First-principles data

Q: What does HSE06@PBE give for Y2ZnZrO6 in No. 14?
A: The calculated electronic band gap is 5.00 eV.

Task: estimate the PBE+D3(BJ) result for MgZnO2 in No. 156.
Answer: calculated electronic band gap 1.78 eV
Measurements on Mg0.5Zn0.5O (alloy) find a band gap of 4.5 eV (film).

Q: What does DFT (PBEsol) give for Ni3Cd3AlAs in No. 25?
A: The density is 8.342 g/cm3, the mean nearest-neighbour (NN) spacing is 2.578 angstrom, the a is 3.568 angstrom, the unit-cell parameter b is 8.297 angstrom, the c lattice constant is 4.136 angstrom and the mean first-shell distance at the Ni site is 2.726 angstrom.

Task: estimate the rigid-ion Morse (force field) result for ZrGeO4 (zirconium orthogermanate) in No. 4 (remark: doubtful: it relaxed to a cell whose proportions differ from the given one's by over 8%).
Answer: shear modulus (VRH average) 121.5 GPa, E_VRH 315.0 GPa, ν_VRH 0.297, polycrystalline longitudinal sound velocity 8.552 km s⁻¹, aggregate shear-wave velocity VS 4.599 km s⁻¹ and elastic-constant Debye temperature TD 687.8 K

Q: What does DFT (PBE) give for TaW3O8 in No. 47?
A: The cell volume per atom is 11.5 Å^3/atom.

Q: What does DFT (r2SCAN) give for SiGe in No. 186 (biaxially strained by -4.5% in the (0001) plane)?
A: The strain-induced change in total energy is 62.90 meV per atom and the average in-plane stress (tensile positive) is -11.29 GPa.

Task: estimate the PET-OMAD-S (machine-learned potential) result for PtAuSn8 in C222.
Answer: ΔHf -0.22 eV/atom

Task: estimate the DFT (PBEsol) result for SnPb8Si in No. 8.
Answer: ΔHf 0.33 eV/atom

Q: What does DFT (PBE) give for SnO2 (stannic oxide) in No. 180?
A: The energy relative to the rutile phase is 385.7 meV per atom.

Q: What does PET-MAD-S 1.6 (machine-learned potential) give for ZrTiPt2Si4 in No. 6?
A: The cell volume per atom is 15.1 Å^3/atom.

Q: What does PET-MAD-S 1.6 (machine-learned potential) give for spinel cadmium gallium oxide ([110] axis strained uniaxially by -2%)?
A: The strain-induced change in total energy is 2.384 meV per atom and the tension-positive uniaxial stress is -3.276 GPa.

Task: estimate the DFT (PBE) result for HgZn4Se4Te in No. 44.
Answer: maximum first-shell Te–neighbour separation r_max 2.639 angstrom